Simulation summary

r2SCAN+rVV10 predicts that a top Pd atom (originally bonded to 4 Cl) carrying 2 acac (the surface has 2 Cl fewer) on α-PdCl2(110) (1.55 nm² cell) (remark: a state may be metastable) has a q_Bader(Pd) of 0.97 e, a total Bader charge on the ligands of -0.63 e, an outward displacement Δz of the palladium atom of 1.52 Å, a shortest Pd-surface bond distance, d_min of 2.31 Å and a Nb(Pd–surface), remaining of 1.